| compound | symmetry | case | method | result |
|---|---|---|---|---|
| SnCuNiPd | I-4m2, No. 119 | - | SevenNet-0 (machine-learned potential) | lowest zone-center optical phonon frequency (negative if imaginary) 86.63 cm⁻¹ |
| Al3PAsSb | P3m1 | +1.6% biaxial strain in the (11-20) plane | GGA-PBEsol | lowest zone-center optical phonon frequency (negative if imaginary) 53.15 cm⁻¹; direction-averaged lattice contribution to the thermal conductivity at 300 K 26.34 W/m·K; lattice thermal conductivity κ⊥ (normal to c) at 300 K 30.39 W/m·K; κL along the c axis at 300 K 18.26 W/m·K; isotropic average of the lattice thermal conductivity tensor at 300 K in the absence of isotopic disorder 26.70 W/m·K |
| VMoCr2N4 | P3m1, No. 156 | +2.4% biaxial strain parallel to (0001) | GGA-PBEsol | lowest zone-center optical phonon frequency (negative if imaginary) 155.1 cm⁻¹ |
| Li2GeMoN4 | I-4 | - | HSE | lowest zone-center optical phonon frequency (negative if imaginary) 248.9 cm⁻¹ |
| bcc SF6 | - | at 4 GPa | rVV10 | lowest zone-center optical phonon frequency (negative if imaginary) -84.76 cm⁻¹ |
| Au2NiSi | I4/mmm, No. 139 | - | vdW-DF3-opt2 | lowest zone-center optical phonon frequency (negative if imaginary) -52.14 cm⁻¹ |
| YBaF5 | P4/mmm, No. 123 | - | r2SCAN+D3(BJ) | lowest zone-center optical phonon frequency (negative if imaginary) 97.15 cm⁻¹; direction-averaged optical dielectric constant 2.557; long-wavelength refractive index n∞ averaged over polarisation directions 1.599; Δn (ne − no) -0.024 |
| GeSi8C | R3m | at 16 GPa | MACE-MPA-0 (machine-learned potential) | lowest zone-center optical phonon frequency (negative if imaginary) 50.25 cm⁻¹ |
| AlMg2Si | Amm2, No. 38 | - | PET-OMat-S (machine-learned potential) | lowest zone-center optical phonon frequency (negative if imaginary) 138.9 cm⁻¹ |
| HgZnCuBSe4 | I-4, No. 82 | using the CuZnHgBS4 cell parameters | GGA-PBEsol | lowest zone-center optical phonon frequency (negative if imaginary) -31.04 cm⁻¹ |
| AsSeI | P3m1 | - | PET-OMat-S+D3(BJ) (machine-learned potential) | lowest zone-center optical phonon frequency (negative if imaginary) 80.56 cm⁻¹; direction-averaged lattice contribution to the thermal conductivity at 300 K 2.884 W/m·K; lattice thermal conductivity κ⊥ (normal to c) at 300 K 3.925 W/m·K; κL along the c axis at 300 K 0.803 W/m·K; isotropic average of the lattice thermal conductivity tensor at 300 K in the absence of isotopic disorder 2.890 W/m·K |
| ordered GaAs0.8Sb0.2 | I-4m2, No. 119 | - | MACE-MPA-0 (machine-learned potential) | lowest zone-center optical phonon frequency (negative if imaginary) 51.75 cm⁻¹ |
| CrW3 | Fm-3m, No. 225 | - | AM05 | lowest zone-center optical phonon frequency (negative if imaginary) 176.8 cm⁻¹ |
| Pt5PdCo2 | I4/mmm, No. 139 | +2.4% uniaxial deformation along [001], cell otherwise fixed | GGA-PBEsol | lowest zone-center optical phonon frequency (negative if imaginary) 55.50 cm⁻¹ |
| Cd4Mo | Im-3m, No. 229 | - | HISS | lowest zone-center optical phonon frequency (negative if imaginary) 26.86 cm⁻¹ |
| HfCaGeO5 | C2/c, No. 15 | +3% biaxial strain parallel to (001) | r²SCAN | lowest zone-center optical phonon frequency (negative if imaginary) 51.43 cm⁻¹; direction-averaged optical dielectric constant 3.509; long-wavelength refractive index n∞ averaged over polarisation directions 1.873 |